{"compound": "Cs₄Zn₇Te₅O₂₄", "space_group": "#149", "method": "r2SCAN+rVV10", "density [g/cm³]": 4.89, "energy above competing phases [meV/atom]": 37, "cohesive energy [eV/atom]": 3.88}